trigonal SnPtS2Se2 (P3m1) / vdW-DF-cx (remark: doubtful: it includes the strain energy of another functional's geometry) / E_form: -0.43 eV per atom
orthorhombic Ag10PtAu (Fmmm), +3% biaxial strain parallel to (100) / optB88-vdW / volume: 18.4 Å³/atom
hexagonal TaRhPt (P63/mmc) / MS-PBEl / E_form: -0.60 eV per atom
monoclinic Ag2PbGeS2Se2 (C2) / WC (remark: doubtful: it includes the strain energy of another functional's geometry) / E_form: -0.27 eV per atom
monoclinic LaAlSeS (Pm), -0.8% biaxial strain parallel to (001) / PET-OMAD-S (machine-learned potential) (remark: without LO-TO splitting) / highest-frequency Γ mode without LO–TO splitting: 301 cm-1
orthorhombic Hf6Mo2WPd3 (Cmmm) / r2SCAN / density: 13.50 g cm⁻³ / ⟨dNN⟩: 2.847 Å / length of lattice vector a: 4.697 Å / b-axis length: 14.10 Å / c lattice constant: 6.556 Å / mean separation ⟨d⟩ between molybdenum and its 8 closest neighbors: 2.833 Å
hexagonal Ti6TaAlC4 (P-6m2) / PET-MAD-S 1.6 (machine-learned potential) / lowest ω_opt(Γ) (< 0 if imaginary): 41.21 cm-1
orthorhombic Ta2VN3 (Ima2) / PBEsol (remark: without LO-TO splitting) / highest-frequency Γ mode without LO–TO splitting: 740 cm-1
tetragonal Ag4SnSb (P4mm) / r2SCAN / lowest ω_opt(Γ) (< 0 if imaginary): 46.92 cm-1
orthorhombic CaNiPd (Imma) / r2SCAN / λep: 0.209 / electron mean free path at 300 K: 7.036 nm
rhombohedral ordered Cd0.5Zn0.5S0.25Se0.75 (R3m) / PBEsol / elastic tensor component C13: 40.53 GPa / elastic tensor component C33: 109.2 GPa / elastic tensor component C44: 17.08 GPa / polycrystalline Poisson's ratio ν (Hill average): 0.344 / polycrystalline longitudinal sound velocity: 4.008 km s⁻¹ / shear sound speed (polycrystalline): 1.953 km s⁻¹
tetragonal CuPt2Zn (I-4m2) / PBEsol / direction-averaged ρλ: 9.685 10⁻¹⁶ Ω m² / resistivity–mean free path product in the basal plane: 10.71 10⁻¹⁶ Ω m² / c-axis resistivity scaling figure of merit (ρ0λ): 8.134 10⁻¹⁶ Ω m² / polycrystalline Poisson's ratio ν (Hill average): 0.402 / polycrystalline longitudinal sound velocity: 4.137 km s⁻¹ / shear sound speed (polycrystalline): 1.676 km s⁻¹